When neutral platinum on the titanium site (Pt_Ti) (15-fold site) in Ti5Pt3 in P63/mcm, no. 193 (32 atoms per supercell) is calculated with HSEsol, the density of states within about 0.4 eV of the Fermi level is 0.647 states/eV per atom.
When La2ZnPtO6 in R-3, no. 148 is calculated with r²SCAN, the lattice constant a is 5.708 Å and the lattice constant c is 13.31 Å.